First-principles data

gamma-Nb5Si3, (10-12)-oriented surface by r2SCAN -> E_surf 1.98 J/m²
Zr5Pb3Si [P6_3/mcm], (11-20)-oriented surface by r2SCAN -> E_surf 1.41 J/m²
Ni5Zn [P6_3/mcm], (0001)-oriented surface by r2SCAN -> E_surf 1.89 J/m²
LaYO3 [Ibca], (110)-oriented surface by r2SCAN -> E_surf 1.05 J/m²
HBO2 [P2_12_12_1], (001)-oriented surface by r²SCAN+rVV10 -> E_surf 0.50 J/m²
Ta4CoC2 [Cmcm], (130) surface by r2SCAN -> E_surf 2.43 J/m²
Mn2Pt2AlSi [P2_1/m], (100)-oriented surface by r2SCAN -> E_surf 1.27 J/m²
Cs2BaSnTe4 [I-42m], (110)-oriented surface, alternative termination by r²SCAN+rVV10 (remark: may be polar) -> E_surf 0.52 J/m²
WO3 [P63], (11-20) surface by r2SCAN -> E_surf 0.57 J/m²
CoBe3O [P-4m2], (201) surface, no spin by PBEsol (remark: perhaps lowered by a distortion) -> E_surf 2.30 J/m²
Hf3Cr3Si3H2 [Pmmn], (001)-oriented surface by r2SCAN -> E_surf 1.78 J/m²
Sc6Os7Al8Si8 [Fm-3m], (100) surface by r2SCAN -> E_surf 1.80 J/m²
GeP2 [Pnma], (001)-oriented surface by r2SCAN -> E_surf 0.05 J/m²
OsSb2O6 [P-1], (121)-oriented surface by r2SCAN (remark: may be polar) -> E_surf 0.83 J/m²
LiHfPtAl [F-43m], (110) surface by r2SCAN -> E_surf 1.93 J/m²
orthorhombic Mn2B, (001)-oriented surface by r2SCAN -> E_surf 2.78 J/m²
Ag3NiPd6Se8 [P1], (-111) surface by r2SCAN -> E_surf 0.65 J/m²
Li2Hf2IrPtAlSn [Cc], (20-1) surface by r2SCAN (remark: may be polar) -> E_surf 1.81 J/m²
AlSi5B23 [P1], (1-10)-oriented surface by r²SCAN+rVV10 -> E_surf 1.96 J/m²
Al2SiSe [I-42d], (110)-oriented surface by r2SCAN -> E_surf 0.78 J/m²
Zr2Nb3Fe7 [P-3m1], (01-12)-oriented surface by PBEsol -> E_surf 2.77 J/m²
Ba3CrS5 [P6_3/mcm], (0001)-oriented surface by r2SCAN (remark: perhaps lowered by a distortion) -> E_surf 0.51 J/m²
ZrTi3Mn8 [P3m1], (10-11)-oriented surface, without spin polarization by PBEsol -> E_surf 3.28 J/m²
YRhSb [P-62m], (11-21) surface by r2SCAN -> E_surf 0.97 J/m²
Ni5Pt2 [C2/m], (31-1)-oriented surface by r2SCAN -> E_surf 1.88 J/m²
In5SnBi3 [P-43m], (311)-oriented surface by r²SCAN+rVV10 -> E_surf 0.50 J/m²
LiSbN2 [R-3m], (11-23) surface by r2SCAN -> E_surf 0.93 J/m²
perovskite CaNbO3, (001)-oriented surface by PBEsol -> E_surf 1.27 J/m²
Bi2SnSb2Se4 [P-3m1], (01-12)-oriented surface by r²SCAN+rVV10 -> E_surf 0.54 J/m²
AgMn2InTe4 [I-42m], (111)-oriented surface by r²SCAN+rVV10 -> E_surf 0.51 J/m²
TlZr3F13 [P-3m1], (10-11)-oriented surface by r²SCAN+rVV10 (remark: perhaps lowered by a distortion) -> E_surf 0.38 J/m²
Al3SbTe3 [R3m], (01-12)-oriented surface by r2SCAN (remark: may be polar) -> E_surf 0.47 J/m²